DFT results

When triclinic MoIr7N16 (P1, #1) is calculated with HSEsol, the average volume per atom is 8.9 Å^3/atom.